Computed values

When Au3In2Sn in C2/m, No. 12 is calculated with DFT-r2SCAN, the N(E) within ~0.2 eV of E_F is 0.269 states/eV per atom.
We ran DFT-PBE on Ti2VTa2C5 in R-3m, No. 166 and found that its N(E) within ~0.2 eV of E_F is 0.342 states/eV per atom.
We ran DFT-PBEsol on BaSnO3 in Pm-3m, No. 221 (keeping the BaPbO3 lattice) (remark: doubtful) and found that its N(E) within ~0.2 eV of E_F is 0.023 states/eV per atom.
When WCS in C2/m (at 10 GPa) is calculated with DFT-r2SCAN, the N(E) within ~0.2 eV of E_F is 0.350 states/eV per atom.